DFT results

ωB97M-V/SMD//B3LYP-D4 run on fourth transition state in the aqueous cleavage of the Si-N bond of Si(OH)3-NHSi(CH3)3 (a cluster model of SiCN) by F⁻, 3 further explicit waters, etchant at 1 mol/L, associative path; at this point: Si-N breaks finished: WBI(Si–N_leaving) = 0.24, IAO atomic charge at the Si centre = 1.88 e, q_IAO(leaving N) = -0.95 e
ωB97M-V/SMD//B3LYP-D4 run on the fourth transition state in the aqueous cleavage of the Si-N bond of Si(NH2)3-N(SiH3)2 (a cluster model of silicon nitride) by water (helped by HF), 3 further explicit waters, etchant at 1 mol/L, associative path; at this point: Si-O forms finished: WBI(Si–N_leaving) = 0.66, IAO atomic charge at the Si centre = 1.71 e, q_IAO(leaving N) = -1.32 e, Si-O Wiberg bond order (forming bond) = 0.22
ωB97M-V/SMD//B3LYP-D4 run on the second transition state in the aqueous cleavage of the Si-N bond of Si(OSiH3)3-NHSiH3 (a cluster model of silicon oxynitride) by water, 3 further explicit waters, in pure water, associative path; at this point: H transfer finished: WBI(Si–N_leaving) = 0.78, IAO atomic charge at the Si centre = 1.82 e, q_IAO(leaving N) = -1.17 e
ωB97M-V/SMD//B3LYP-D4 run on first saddle point on the reaction path for Si–N bond breaking by water with H3PO4 assistance in the water-solvated SiN_x model cluster Si(NH2)3-NH2, 3 further explicit waters, etchant at 1 mol/L, associative path; at this point: Si-O forms finished: WBI(Si–N_leaving) = 0.60, IAO atomic charge at the Si centre = 1.79 e, q_IAO(leaving N) = -0.80 e, Si-O Wiberg bond order (forming bond) = 0.07